First-principles data

r²SCAN gives monoclinic ZnPH (Cc) a net spin moment of 0.00 μ_B/atom.
r2SCAN+rVV10 gives orthorhombic Cs2AgNbSe4 (Fddd) a minimum of the donor d character at the valence band edge and the acceptor d character at the conduction band edge of 13 %.
HSE gives CsMgCuC4 (I-4m2) a calculated minimum direct energy gap of 3.68 eV.
r²SCAN predicts that Lu2HfRe5Al (C2) has a cell volume per atom of 17.6 A^3/atom.
HSEsol gives Ag4MgSnTe4 (Cm) a calculated band gap E_g of 0.94 eV.
r²SCAN predicts that tetragonal Ba3NiS5 (I4/mcm) has a net spin moment of 0.22 μ_B/atom.
r2SCAN+rVV10 predicts that orthorhombic Gd3LuS6 (Pmma) has a net spin moment of 0.70 μ_B/atom.
HSE gives tetragonal CsKAuSn (I-42m) a calculated minimum direct energy gap of 0.96 eV.